Simulation summary

Calculations on an O atom (bonded to 2 In and 1 Ga at 1.88 to 2.15 Å) in amorphous oxide of In and Ga in the atomic ratio 2:1 (defect-free, quenched sample 5) with LAK on r2SCAN geometries (remark: such values missed their lab check; a learned potential made the glass) yield a quadrupole coupling C_Q of ¹⁷O of 3.90 MHz. Calculations on an O atom (bonded to 3 In and 1 Zn; to 4 In and 1 Zn without the defect; 3.11 Å from the defect) at an O vacancy holding two H (charge +2; as one H on metal and a hydroxyl; the missing O was bonded to 2 In, 1 Ga and 1 Zn; nearest metals Zn at 1.8 Å, Ga at 1.9 Å, In at 2.8 Å, In at 2.8 Å and In at 3.2 Å) in In-Ga-Zn oxide (amorphous, 3:2:1 metal atomic ratio) with HSE06 on r2SCAN geometries (remark: such values missed their lab check; a learned potential made the glass) yield a quadrupole coupling C_Q of ¹⁷O of -1.99 MHz.